Calculated properties

r2SCAN, for its lowest face predicts that Y3ScO6 (space group R-3) has a surface energy of 1.36 J/m² and an ionisation energy of the face of 4.79 eV.
r2SCAN+rVV10, for its lowest face gives Th5La2Na2 (space group P-3m1) a surface energy of 0.30 J/m² and a work function of 2.76 eV.
r2SCAN, for its lowest face gives Co4Mn2BaGe2 (space group P4/mmm) a surface energy of 0.65 J/m² and a work function of 1.26 eV.
r2SCAN, for its lowest face predicts that Ti2CN (space group R-3m) has a surface energy of 1.57 J/m² and a work function of 3.41 eV.
r2SCAN+rVV10, for its lowest face gives Cs4RbBiNbO3 (space group Cmc21) a surface energy of 0.18 J/m² and a work function of 2.13 eV.
r2SCAN, for its lowest face gives Sc3Ta2TlB8Bi (space group P3m1) a surface energy of 0.13 J/m² and a work function of 4.35 eV.
r2SCAN+rVV10, for its lowest face predicts that Zn7Hf3Sr2 (space group P-3m1) has a surface energy of 0.41 J/m² and a work function of 2.97 eV.
r2SCAN, for its lowest face predicts that PtBaO3 (space group Pbca) has a surface energy of 0.54 J/m² and an ionisation energy of the face of 3.52 eV.
r2SCAN, for its lowest face gives Hf10Ge4Si8SbTe (space group Pmm2) a surface energy of 0.29 J/m² and a work function of 4.95 eV.
r2SCAN+U, for its lowest face gives NiCaO3 (space group Pnma) a surface energy of 0.66 J/m² and an ionisation energy of the face of 5.44 eV.
r2SCAN+rVV10, for its lowest face gives KNaSr3Ir8Si8 (space group I4mm) a surface energy of 0.24 J/m² and a work function of 2.20 eV.
r2SCAN, for its lowest face predicts that Zr2B2Cl (space group P6_3/mmc) has a surface energy of 0.09 J/m² and a work function of 4.15 eV.
r2SCAN, for its lowest face predicts that rutile PbO2 has a surface energy of 0.81 J/m² and an ionisation energy of the face of 7.79 eV.
r2SCAN, for its lowest face gives K2Si2O5 (space group Pccn) a surface energy of 0.44 J/m² and an ionisation energy of the face of 3.93 eV.
r2SCAN, for its lowest face gives Pb2Zr5B8 (space group P-6m2) a surface energy of 0.26 J/m² and a work function of 4.58 eV.
r2SCAN+U+rVV10, for its lowest face predicts that Cu2Si2O5 (space group Aea2) has a surface energy of 0.24 J/m² and an ionisation energy of the face of 5.46 eV.